Simulation summary

compound, space group, system, functional, remark, result
Ba2Ca(HPO4)2(H2PO4)2, P21/c, -, r2SCAN shifted to the HSE06 gap, -, long-wavelength refractive index 1.61; high-frequency dielectric constant 2.58; index of refraction n for 589 nm light 1.62; long-wavelength Δn 0.037; optical birefringence at 589 nm 0.038; V-number 80
Sr2Ga7Ge, P-4m2, -, DFT-r2SCAN, "metallic, and in good metals electrons carry most of the heat", Pugh's ductility index (B/G) 2.19; longitudinal speed of sound 4.03 km s⁻¹; transverse acoustic velocity 2.15 km s⁻¹; mean sound speed 2.40 km s⁻¹; θ_D 258 K; minimum lattice contribution to the thermal conductivity 0.61 W/m-K
stannite-type Cu2CoSiS4, -, -, DFT-r2SCAN, -, highest spin moment in any atom-centred sphere 2.28 μ_B
Co3Mn3Sb2O16, P1, 121Sb Mössbauer spectrum, DFT-r2SCAN, -, mean IS (vs. InSb) 7.06 mm/s
Ag3SbBr2F6, C2/m, -, r2SCAN shifted to the HSE06 gap, -, long-wavelength refractive index 1.77; high-frequency dielectric constant 3.14; index of refraction n for 589 nm light 1.81; long-wavelength Δn 0.097; optical birefringence at 589 nm 0.106; V-number 25
NiPdGe2, Pmn21, -, DFT-r2SCAN, -, interband imaginary permittivity ε″ at 3 eV 15; interband imaginary permittivity ε″ at 5 eV 9.5
Tm2Au2In, P4/mbm, -, DFT-r2SCAN, -, K_0 96 GPa
TiRhPtIn, I-4m2, -, DFT-r2SCAN, -, theoretical band gap E_g 0.00 eV
C10H16Cl2Si2, P21/c, -, r2SCAN + SOC, -, SOC-induced valence-band spin splitting 0.00 meV; linear spin-splitting coefficient for holes 0.00 eV Å; SOC-induced conduction-band spin splitting 0.00 meV; CB spin-splitting coefficient α 0.00 eV Å
KNa2AsO4, Pmn21, -, DFT-r2SCAN, -, r2SCAN gap without SOC 4.31 eV
K3TaO4, Fmm2, -, DFT-HSE06, -, theoretical lowest direct bandgap 5.71 eV; theoretical E_g^SOC 5.59 eV; theoretical direct band gap with SOC 5.71 eV
Li2Sr3In, P-3m1, -, DFT-r2SCAN, -, average volume per atom 35.7 Å³/atom